DFT results

unsupported 8-cation-layer (011) slab cleaved from ferroelectric o-HfO₂ (Pca21), polar axis [001], adsorbates: F⁻ (positive face) and H⁺ (negative face), 1 each per 37 Å² by one-shot HSE06 on r²SCAN+rVV10 orbitals and geometries (remark: not checked against measurements; sensitive to the arrangement of H; the k-mesh can miss a band edge) -> electron affinity (EA) based on the bulk conduction band edge, on the face with positive polarisation charge 3.21 eV, electron affinity from the bulk CBM at the negative polar surface 0.66 eV
a free-standing (011) film of 5 cation layers cut from non-polar orthorhombic (Pbcn) ZrO2, indexed on a 5.0 × 5.6 × 5.2 Å cell, bare by one-shot HSE06 on r²SCAN+rVV10 orbitals and geometries (remark: not checked against measurements; the Pbcn crystal isn't quite a minimum; it may have no barrier to the lower form; only metastable; the k-mesh can miss a band edge) -> χ (bulk CBM, two-surface average) 1.07 eV
unsupported 12-cation-layer (101) slab cleaved from ferroelectric o-Hf₀.₅Zr₀.₅O₂ (Pca21), polar axis along c, alternating Hf and Zr planes, 3 H₂O adsorbed on each surface and 1 H⁺ transferred from the positive to the negative surface per 37 Å² cell by one-shot HSE06 on r²SCAN+rVV10 orbitals and geometries (remark: not checked against measurements; some molecules are loosely bound and turn easily; sensitive to the arrangement of H; the k-mesh can miss a band edge) -> electron affinity (EA) based on the bulk conduction band edge, on the face with positive polarisation charge 0.65 eV, electron affinity from the bulk CBM at the negative polar surface 0.81 eV
freestanding TiO₂ thin film with (110) surfaces and 4 cation layers derived from the orthorhombic α-PbO₂-type structure (Pbcn), indexing cell: 4.5 × 5.5 × 4.9 Å, adsorbates: none by one-shot HSE06 on r²SCAN+rVV10 orbitals and geometries (remark: not checked against measurements; one-shot gaps come out too wide in this compound; the k-mesh can miss a band edge) -> electron affinity referenced to the mean vacuum level of the two surfaces 3.67 eV, calculated energy band gap (counting any surface states) 4.55 eV
freestanding (0001)-oriented α-Al₂O₃ (corundum structure, R3̄c) film 7 cation layers thick, clean (2×2) slab, indexed to a 4.8 Å × 4.8 Å × 13.0 Å cell by one-shot HSE06 on r²SCAN+rVV10 orbitals and geometries (remark: not checked against measurements; the k-mesh can miss a band edge) -> χ (bulk CBM, two-surface average) -0.56 eV
freestanding (112̄0)-oriented film of wurtzite AlN (P63mc, 7 cation layers thick), clean slab by r²SCAN+rVV10 (remark: not checked against measurements; the k-mesh can miss a band edge) -> χ (bulk CBM, two-surface average) 1.35 eV